Computed values

DFT-r2SCAN run on 0.781 at.% Zn-substituted Ge (Fd-3m, impurity density 3.4×10²⁰ cm⁻³), ordered array of charge-neutral dopants, undoped r2SCAN cell parameters, dopant point group -43m (remark: not checked against measurements) finished: mean nearest-neighbor distance of Zn = 2.393 Å, displacement of Zn from the lattice site = 0.00 Å, mean nearest-neighbor distance of the replaced atom in the undoped host = 2.458 Å